Calculated properties

[r2SCAN] reduced-density amorphous InGaZnO₄ (ρ = 5.24 g cm⁻³), O atom (bonded to 2 In and 1 Ga; 2.83 Å from the defect) at an O vacancy holding one H (charge -1; as H on metal; the missing O was bonded to 2 In and 2 Zn; nearest metals Zn at 2.1 Å, In at 2.2 Å, In at 2.3 Å, Zn at 2.3 Å and Ga at 3.4 Å) (remark: not checked against measurements; a learned potential made the glass; it may ionize in a larger cell; metals trap two of the electrons, and in HSE06 such forms are almost never as stable as charge +1; without the cell's charged background, about 0.2 eV higher per unit of positive charge; with the core hole its sign may differ): initial-state O 1s core-level shift (CLS) from the mean O binding energy in the defect-free film = 0.22 eV, initial-state O 1s core-level shift (CLS) from the same atom's binding energy in the pristine structure = -0.05 eV